| formula | space group | case | functional | remark | result |
|---|---|---|---|---|---|
| cubic gallium antimonide | - | neutral Ga-site vacancy, Ga-rich environment, 32 atoms per supercell | GGA-PBEsol | doubtful | formation energy 1.40 eV |
| orthorhombic AgLi₂Sb (100) surface | Cmcm | 4.0 Å thick film | revPBE+D3(BJ) | - | electron affinity 2.63 eV |
| rhombohedral PbSSeSn (112̄0) surface | R3m | 10.7 Å thick film | r²SCAN+rVV10 | - | ionization energy 4.39 eV |
| VMn | Pm-3m | neutral V vacancy, 32-atom cell | GGA-PBEsol | doubtful: the average over energy may be far from the value at the Fermi level itself, and can even change the other way | density of states within about 0.4 eV of the Fermi level 0.656 states/eV per atom |
| tetragonal Ge₅N₈Si | I4̄ | - | r²SCAN | - | lattice constant a 6.768 Å; lattice constant c 6.716 Å |
| Fe2Co | Cmme | - | PET-OMat-S (machine-learned potential) | - | volume 11.4 Å³ per atom |
| tetragonal Al₅CuMoW | P4/mmm | substitutional Pd on the Cu site, 1 of 4 replaced | GGA-PBE | - | density of states within about 0.4 eV of the Fermi level 0.268 states/eV per atom |
| hexagonal AgCaP (101̄0) surface | P6̄2m | 18.0 Å thick film | RPBE | doubtful: it includes the strain energy of another functional's geometry | surface energy 0.81 J/m² |
| GaAlNAs | P3m1 | C substituting for N, 1 in 9 | MACE-MPA-0 (machine-learned potential) | - | substitution energy 2.15 eV |
| monoclinic AlMn₂Sb (100) surface | P2₁ | 14.8 Å thick film | r²SCAN | - | magnetic moment 1.49 μB per atom |
| GeSi4C | P3m1 | - | SCAN | - | density of states within about 0.4 eV of the Fermi level 0.078 states/eV per atom |
| tetragonal Au₂GeSc₂Sn | P4̄m2 | substitutional Mn on the Sc site (site 2 of 2), 1 of 8 replaced | GGA-PBEsol | doubtful: the moment doesn't fit the electron count, so bands are partly filled on this k-mesh | net spin moment of the cell 4.222 μB; largest spin moment on one atom 4.001 μB |
| monoclinic CdMg₃O₄ | Cm | - | HSE06@PBE | - | calculated band gap 3.23 eV |
| trigonal MoSe₃TaTe | P3m1 | substitutional P on the Te site, 1 of 4 replaced | rev-vdW-DF2 | - | density of states within about 0.4 eV of the Fermi level 0.447 states/eV per atom |
| delta-titanium nitride (001) surface | - | 6.4 Å thick film | GGA-PBE | - | mean distance to the nearest neighbour 2.062 Å; distance between the film's outermost nuclei 4.395 Å; shortest distance between two atoms 1.993 Å |
| tetragonal CoNiPd (100) surface | I4mm | 5.3 Å thick film | GGA-PBE | - | mean distance to the nearest neighbour 2.417 Å; distance between the film's outermost nuclei 3.813 Å; shortest distance between two atoms 2.263 Å |